DFT results

When Zr on Hf's site next to a vacancy of O in HfO2 (Pca21) (charge -1, spin 1/2, on the O site with 4 Hf at a mean 2.18 Å, about C1 symmetry, nucleus: Hf with 6 O at 2.04 to 2.22 Å, 3.36 Å from the atom with the most spin) is calculated with DD-PBE0 on HSE06 geometries (remark: hardly checked against measurements for such a metal; the electron may be partly the host's own; the orbital term is left out, and may be large; the isotropic part lacks core polarization), the ¹⁷⁷Hf Fermi contact hyperfine interaction is 60.1 MHz and the axial part (A∥ − A_iso)/2 of the ¹⁷⁷Hf hyperfine tensor is 5.35 MHz.